DFT results

Formula  Space group  Case  Theory  Remark  Activation energy of diffusion at a fixed vacancy concentration [eV]
RhAl  Pm-3m  Bi migration by the vacancy mechanism, on Al's site, paired with a vacancy of Al  optB86b-vdW on r2SCAN geometries  the same calculation in r2SCAN missed its lab check; an upper bound  1.27
Ru$_{2}$Al$_{3}$  I4/mmm, #139  vacancy-mediated vanadium diffusion, on Ru's site, paired with a vacancy of Ru  r2SCAN  this method missed its lab check; an upper bound  2.99
ZrC  Fm$\bar{3}$m, #225  vacancy-mediated chromium diffusion, on Zr's site, paired with a vacancy of Zr  RPBE on r2SCAN geometries  the same calculation in r2SCAN missed its lab check; a lower path may be missing  3.37
Ni$_{2}$Al$_{3}$  P$\bar{3}$m1, #164  vacancy-mediated rhenium diffusion, on Al's site, paired with a vacancy of Al  RPBE on r2SCAN geometries  the same calculation in r2SCAN missed its lab check  1.04
NbC  Fm$\bar{3}$m, #225  vacancy-mediated potassium diffusion, on Nb's site, paired with a vacancy of Nb  RPBE on r2SCAN geometries  the same calculation in r2SCAN missed its lab check; the ideal crystal is unstable in this method; may not be converged with the cell's size; an upper bound  3.37
Mo$_{3}$Al  Pm$\bar{3}$n, #223  vacancy-mediated cobalt diffusion, on Mo's site, paired with a vacancy of Mo  RPBE on r2SCAN geometries  the same calculation in r2SCAN missed its lab check; an upper bound  2.36